Computed values

1. Co2Pt6RhSc3 in #12: MACE-MPA-0 (machine-learned potential) polycrystalline transverse sound velocity 2.490 km s⁻¹, elastic Debye temperature θD 332.7 K